r2SCAN+rVV10 run on tetragonal Zn5In2Te8 (I-4m2, tetragonal) finished: magnetic moment per atom = 0.00 μB/atom
DFT (PBEsol) run on cuprostibite (Cu2Sb) finished: magnetic moment per atom = 0.00 μB/atom
r2SCAN meta-GGA run on Sc4ZrN5 (Immm) finished: magnetic moment per atom = 0.00 μB/atom
r2SCAN meta-GGA run on Ga4GeSb2Se (I-42m) finished: magnetic moment per atom = 0.00 μB/atom